First-principles data

Formula & Space group & Case & Method & Remark & Result \\
\hline
c-BN & - & magnesium at the boron position ($\mathrm{Mg_{B}}$), in its lowest form at each charge & HSEsol & not checked against measurements & isotropic elastic dipole in charge state -1 with the Fermi level at the VBM (positive for lattice expansion) 25.6 eV \\
hydroxylated m-HfO$_{2}$($\bar{1}$11) surface (OH coverage: 2.3 nm⁻² terminal, 2.3 nm⁻² bridging) & - & band of the bend of CH bonded to two C and Ru (mixed with the C-C stretch of CH bonded to two C and Ru; the 3rd highest in wavenumber of 4 such; 3 modes per cell) at the reacting site after the step O-H* + Ru(EtCp)(dmpd) → O-Ru(EtCp)* + Hdmpd (dmpd = 2,4-dimethylpentadienyl), 1.3 nm² cell & DFT-PBEsol & not checked against measurements; the product may have lower forms & infrared band strength per cell for out-of-plane polarisation 2.7 km/mol \\
amorphous In-Ga oxide (In:Ga = 1:2) & - & O atom (neighbours Ga at 1.89 Å (which has 5 O), Ga at 1.91 Å (5 O), In at 2.11 Å (5 O)), defect-free, quenched sample 5, 1 eV broadening, energy scale calibrated to ZnO's measured peak & r2SCAN with a full core hole & such values missed their lab check; a learned potential made the glass & O K-edge absorption onset at a cross section of 0.25 Mb 532.01 eV; O K-edge XAS centroid (528–548 eV) 538.81 eV; location of the 1st of 2 maxima in the O K-edge absorption cross-section 534.4 eV; hν at the 2nd of 2 O K-edge absorption maxima 538.7 eV \\
SiO2 on Si(001) under 1.5% biaxial compression & - & Si atom (bonded to 3 O at 1.61 to 1.64 Å and 1 Si at 2.39 Å; 1.2 Å from the defect's centre; 3.3 Å into the amorphous SiO2 from the interface) at an O vacancy (charge 0; 2.7 Å into the amorphous SiO2 from the interface) in a stack & DFT-HSE06 & one small model of the interface & ground-state Si partial charge from intrinsic atomic orbitals 1.40 e \\
a-SiO$_{2}$ slab with a surface OH concentration of 4.1 per nm² & - & reaction O-H* + O-La(OH)2* → (O)2La(OH)* + H2O (condensation; following O-H* + LaCp3 → O-La(C5H5)2* + CpH and then O-La(C5H5)2* + H2O → O-La(C5H5)(OH)* + CpH and then O-La(C5H5)(OH)* + H2O → O-La(OH)2* + CpH; the grafted La is bonded to two O and three OH of the surface), 1.45 nm² cell & HSE06-D3(BJ)//r2SCAN+rVV10 with a ωB97M-V cluster correction & not checked against measurements; one patch of a glass that a learned potential made; other bonds change too; the initial surface has a lower form & reaction energy to the separated products 0.36 eV; ΔE$_{rxn}$ to the adsorbed products, prior to product desorption -0.58 eV \\
rutile SnO2 & P42/mnm & C on O's site, charge +3, spin 1/2, about C1 symmetry, nucleus: Sn with 4 O at 1.96 to 2.12 Å and 1 C at 2.18 Å, 2.18 Å from the atom with the most spin & DFT-HSE06 & this charge is never the stable one; a lower, rearranged state exists; the isotropic part lacks core polarization & principal ¹¹⁹Sn hyperfine coupling constant of smallest magnitude -2558 MHz; intermediate-magnitude principal value of the ¹¹⁹Sn hyperfine tensor -2563 MHz; A(¹¹⁹Sn) principal value (largest in magnitude) -2809 MHz \\
the reaction Al(CH3CH(CH2)CH3)I* → Al(CH3CH(CH2)CH3)* + I* on Al/Cu-terminated η2-CuAl(001) (axes b < c < a) & - & - & harmonic transition-state theory on r2SCAN+rVV10//rev-vdW-DF2 & the same calculation in rev-vdW-DF2 missed its lab check on barriers & log10 k$_{fwd}$ (s⁻¹) at 200 °C 10.2; log10 k$_{fwd}$ (s⁻¹) at 300 °C 10.5; log10 k$_{fwd}$ (s⁻¹) at 400 °C 10.8; log10 of the backward rate constant in site⁻¹ s⁻¹ at 300 °C and unit coverages 10.9 \\
reaction Sc(MeCp)3* → Sc(cyclo[C(CH2)CHCHCHCH])(MeCp)2* + H* on Al/Sc-terminated Al3Sc(111) precovered with 6.9 CH3 per nm² & - & 2.03 nm² cell & harmonic transition-state theory on rev-vdW-DF2 & this method missed its lab check on clean surfaces' barriers; the surface itself rearranges; the layer rearranges into a higher form than its reference, and a lower one may exist; may be too fast, as any rise to the separated fragments isn't counted & log10 k$_{fwd}$ (s⁻¹) at 200 °C -1.0; log10 k$_{fwd}$ (s⁻¹) at 300 °C 1.2; log10 k$_{fwd}$ (s⁻¹) at 400 °C 2.8; common logarithm of the reaction probability per surface collision from the gas phase at 300 °C, layer blocking not included -13.0 \\
reaction Al(N(CH3)2)(Cp)* → Al(N(CH3)2)* + (Cp)* on Al/Cu-terminated θ-CuAl2(101) & - & - & optB88-vdW//rev-vdW-DF2 & the same calculation in rev-vdW-DF2 missed its lab check & reaction barrier measured from the adsorbed reactant 0.49 eV \\
reaction N2H4* → 2 NH2* on Ru(0001) precovered with 1.3 dmpd per nm² & - & 1.59 nm² cell, dmpd: 2,4-dimethylpentadienyl & r2SCAN+rVV10//rev-vdW-DF2 & the same calculation in rev-vdW-DF2 missed its lab check on clean surfaces' barriers & reaction barrier measured from the adsorbed reactant 0.36 eV; reverse activation barrier from the separately adsorbed products 2.23 eV \\
Al$_{2}$O$_{3}$/Ge(001) interface & - & Ge dangling bond (backed by three Ge) with added F (charge 0; 0.4 Å into the amorphous Al2O3 from the interface; nearest its centre are F at 0.9 Å, Ge at 0.9 Å and O at 2.1 Å) in a stack & PBEsol on HSE06 geometries & atoms' shifts narrowly missed their lab check; one small model of the interface; the defect has rebonded away from its first site & initial-state O 1s core-level shift (CLS) in binding energy due to the defect for a single atom at 3.7 Å from its centre (higher in value of 2 inequivalent sites there) 0.00 eV; initial-state contribution to the defect-induced O 1s binding-energy shift of an atom 3.8 Å from the defect's center -0.04 eV; initial-state contribution to the defect-induced O 1s binding-energy shift of an atom 3.9 Å from the defect's center -0.03 eV; initial-state contribution to the defect-induced Al 2p binding-energy shift of an atom 4.0 Å from the defect's center 0.10 eV; initial-state contribution to the defect-induced O 1s binding-energy shift of an atom 4.3 Å from the defect's center 0.02 eV; initial-state contribution to the defect-induced Al 2p binding-energy shift of an atom 4.4 Å from the defect's center 0.10 eV \\
gaseous Y(NH2)(NEtMe)2 & - & name: amidobis(ethylmethylamido)yttrium & G0W0@ωB97X-D3(BJ)//ωB97X-D3(BJ) & not checked against measurements & E$_{B}$ of occupied level 1 (numbered from the HOMO, degenerate levels grouped) 7.6 eV; E$_{B}$ of occupied level 2 (numbered from the HOMO, degenerate levels grouped) 7.8 eV; E$_{B}$ of occupied level 3 (numbered from the HOMO, degenerate levels grouped) 8.7 eV; E$_{B}$ of occupied level 4 (numbered from the HOMO, degenerate levels grouped) 10.1 eV; E$_{B}$ of occupied level 5 (numbered from the HOMO, degenerate levels grouped) 10.3 eV; E$_{B}$ of occupied level 6 (numbered from the HOMO, degenerate levels grouped) 11.5 eV \\
cubic La$_{2}$O$_{3}$ & - & boron at the oxygen position ($\mathrm{B_{O}}$) & r2SCAN with HSE06 band edges & r2SCAN misplaces the host's 4f levels; a charge may not be stable; the host's gap may be too narrow; the carriers probably lie mostly on the host's atoms & (3+/2+) level relative to the valence band maximum 3.33 eV; (3+/2+) level's depth below the conduction band minimum 1.59 eV \\
interstitial W in amorphous HfO$_{2}$ & - & charge +1, Fermi level at mid-gap, mean over cells' lowest sites & HSE06 on r2SCAN geometries & not checked against measurements; a learned potential made the glass; an electronic state is unsure; the glass settled further in some cells & E$_{sol}$ vs. isolated W atom -4.09 eV \\
Be-doped wurtzite Zn$_{0.67}$Mg$_{0.33}$O with Be on 4.17% of cation sites & - & stress-free, one quasi-random Zn30Mg16Be2O48 cell, lowest unconstrained path found for polarization reversal in 48 formula units & DFT-PBEsol & not checked against measurements & ferroelectric switching barrier 50.2 meV per formula unit \\
4H-SiC (P63mc) with Pb on 6.25% of the C sites (3.0×10²¹ cm⁻³) & - & periodic array of neutral dopants, site beside 4 Si (hexagonal), at the undoped r2SCAN lattice, site symmetry 3m, no spin-orbit coupling & HSE06 on r2SCAN geometries & not checked against measurements; the structure may be peculiar to so small a cell; another form is close in energy, and other methods may prefer it; the doped cell is a semimetal & calculated band center of the second-lowest in-gap dopant band relative to E$_{VBM}$ 1.34 eV; calculated bottom of impurity band 2 in the band gap, counted from lowest, above the valence-band edge 0.93 eV; calculated top of the second-lowest impurity-state band lying in the gap relative to the valence band maximum 1.73 eV; filled fraction of the second-lowest in-gap dopant band 100 %; fraction on the lead atom of the second-lowest impurity band in the gap 34 %; percentage of the second-lowest in-gap impurity band on the neighbors of Pb 22 % \\
near-interfacial V_O defect containing 2 added H atoms, a-HfO$_{2}$ on a-SiO$_{2}$ & - & 2.0 Å into the amorphous HfO2 from interface 1 & DFT-r2SCAN & one site in one model; this method missed its lab check & O-H bond distance, charge state +2 0.971 Å; harmonic O-H stretching-mode wavenumber (q = +2) 3620 cm^-1; anharmonic O–H stretching frequency, charge state +2 3408 cm^-1; harmonic vibrational frequency of the O-D stretch, charge +2 2636 cm^-1; O-D local vibrational mode (LVM) frequency with anharmonic correction, charge state +2 2523 cm^-1 \\
Si0.5Ge0.5(100)-(2×1), with one Cl on each dimer atom & - & N atom (bonded to 3 H, and to Si of the surface; donating 2 H bonds to Cl) of intact adsorbed NH3, coverage 0.82 per nm² & PBEsol ΔSCF on r2SCAN+rVV10 geometries & not checked against measurements; one random arrangement of the alloy & ΔE$_{B}$(N 1s) relative to N bound to 3 H in NH$_{3}$(g) -0.07 eV \\
pristine Al(111) & - & band of the C-H stretch of CH3 bonded to N (mixed with the antisymmetric C-H stretch of CH3 bonded to N; the higher in wavenumber of 2 such; 2 modes per cell) at the reacting site after the step SiMe3(NMe2) → SiMe3* + NMe2*, 1.1 nm² cell & rev-vdW-DF2 & not checked against measurements; the product may have lower forms & infrared band strength per cell for out-of-plane polarisation 34 km/mol \\
HCHO* → HCO* + H* on Mo(110) already carrying 1.8 × 10¹⁴ CH$_{2}$CHCHCH$_{2}$/cm² & - & 1.12 nm² cell & RPBE//rev-vdW-DF2 & the layer has a lower arrangement that the search missed; any barrier to entering the layer is left out & energy of the activated complex relative to the reactant in the gas phase -1.15 eV \\
free-standing (100) slab of polar orthorhombic (Pca21) HfO$_{2}$ with 6 cation layers & - & polar axis c, 1×2 cell, bare, doped with 2 Sm for Hf and 1 O vacancy per 51 Å² cell, dopants in the second cation layer & r2SCAN on r2SCAN+rVV10 geometries & not checked against measurements & Sm incorporation energy from bixbyite Sm$_{2}$O$_{3}$ with monoclinic HfO$_{2}$ formed 0.643 eV per Sm; vacuum-level step change ΔΔE_vac (doped minus undoped, dopant side minus opposite side) -0.66 eV \\
decomposition of adsorbed Si$_{3}$H$_{8}$ to adsorbed SiH$_{3}$SiH$_{2}$SiH$_{2}$ and adsorbed H on silicon-terminated NbSi$_{2}$(10$\bar{1}$2) with 13.7 preadsorbed silicon atoms per square nanometer & - & 1.53 nm² cell & harmonic transition-state theory on r2SCAN+rVV10//rev-vdW-DF2 & the same calculation in rev-vdW-DF2 missed its lab check on clean surfaces' barriers; the layer has a lower arrangement that the search missed & log10 k$_{fwd}$ (s⁻¹) at 200 °C 6.2; log10 k$_{fwd}$ (s⁻¹) at 300 °C 7.1; log10 k$_{fwd}$ (s⁻¹) at 400 °C 7.8; log10 of the backward rate constant in site⁻¹ s⁻¹ at 300 °C and unit coverages -1.7; log10 γ at 300 °C, γ = reaction probability per gas-surface collision -4.7 \\
H/Si(100)-(2×1) with H-Si-Si-H dimers & - & etch step (*Si)2(*SiH)SiH + H(g) → (*Si)2SiH2 + *SiH• (H• breaking the Si-Si dimer bond; biaxially strained by +2%), 1.23 nm² cell & r2SCAN+rVV10 & its k-points omit Γ, so the gap may be too wide & vacuum-referenced highest occupied eigenvalue of the slab prior to the step -5.44 eV; LUMO level of the slab before the etch step (E$_{vac}$ = 0) -3.79 eV \\
monolayer MoS2, with one top S in 16 missing & - & reaction ZnEt2 → ZnEt* + Et* (dissociative adsorption), 1.40 nm² cell & r2SCAN+rVV10 & not checked against measurements; a structure isn't fully relaxed & reaction energy with the separated reactants as the zero of energy, to the product 0.47 eV \\
bixbyite In$_{2}$O$_{3}$ & Ia$\bar{3}$, no. 206 & palladium at the indium position ($\mathrm{Pd_{In}}$), charge 0, spin 1/2, on the In site with 6 O at a mean 2.18 Å, about Ci symmetry, nucleus: In with 6 O at 2.14 to 2.24 Å, 3.35 Å from the atom with the most spin, mean of 2 alike, the higher in axial coupling's size of 2 such & DD-PBE0 on HSE06 geometries & the sign means little, as η is near 1 & e²Qq/h of ¹¹⁵In -74.7 MHz \\
substitutional hafnium on an zirconium site in a-Ru$_{50}$Zr$_{50}$ & - & mean over sites & DFT-r2SCAN & this method missed its lab check; a learned potential made the glass; only 1 site gave a value; sites were chosen for an easy hop of the host's atom & relative activation energy for vacancy hopping vs Zr (barrier difference less binding) 0.10 eV \\
bare Co(0001) surface & - & surface Co atom (bonded to 9 Co, and to O of the adsorbate; 0.1 Å above the adsorbate-free surface's top heavy atom) beside intact adsorbed H2O, coverage 1.19 per nm² & r2SCAN ΔSCF on r2SCAN+rVV10 geometries & about the mean of a spin-split line & XPS chemical shift of Co 2p3/2 from the substrate component -0.11 eV; initial-state component of the Co 2p3/2 binding energy shift with respect to the substrate line -0.17 eV; Co 2p3/2 core-level shift from the substrate line (final-state part only) 0.06 eV \\
ordered Mg$_{0.75}$Cd$_{0.25}$Te & P$\bar{4}$3m, no. 215 & bismuth at the cadmium position ($\mathrm{Bi_{Cd}}$), an ordered alloy & DFT-HSE06 & - & 300 K emission peak width (FWHM) for capture of a VBM hole by the 0 charge state 0.50 eV \\
P42/nmc tetragonal HfO$_{2}$ containing 12.5% scandium and 6.25% molybdenum on the metal sites & - & stress-free, one quasi-random Hf26Sc4Mo2O64 cell & DFT-PBEsol & not checked against measurements; the tetragonal cell is distorted, and is tetragonal only on average & shortest pseudocubic lattice parameter 5.043 Å; intermediate pseudocubic lattice parameter 5.066 Å; longest pseudocubic lattice parameter 5.153 Å \\
diamond-cubic Ge & Fd-3m & interstitial Zn, at the measured lattice, charge +1, spin 1/2, about Td symmetry, nucleus: Ge with 4 Ge at 2.45 Å, 7.36 Å from the atom with the most spin, mean of 4 alike & DFT-HSE06 & probably depends on the cell's size; the isotropic part lacks core polarization & ⁷³Ge A-tensor principal component with the smallest absolute value -1.51 MHz; ⁷³Ge A-tensor principal component (second largest in magnitude) -1.51 MHz; ⁷³Ge A-tensor eigenvalue of largest magnitude -1.61 MHz \\
amorphous In-Ga-Zn oxide (In:Ga:Zn = 3:1:1) & - & O atom (bonded to 3 In and 1 Zn; 3.16 Å from the defect) at interstitial H (charge +1; as a hydroxyl; nearest metals Zn at 2.4 Å, Zn at 2.4 Å, In at 2.7 Å, In at 2.9 Å and Ga at 3.0 Å) & LAK on r2SCAN geometries & such values missed their lab check; a learned potential made the glass & ¹⁷O quadrupole coupling constant (C_Q) -1.45 MHz \\
SiIOCH(CH$_{3}$)$_{2}$* → SiOCH(CH$_{3}$)$_{2}$* + I* on Si/Ti-terminated Ti$_{5}$Si$_{3}$(0001) & - & - & r2SCAN+rVV10//rev-vdW-DF2 & not checked against measurements; run without spin, with rev-vdW-DF2's change with spin added; the program warned about an electronic state & reaction energy with each species adsorbed separately -0.84 eV \\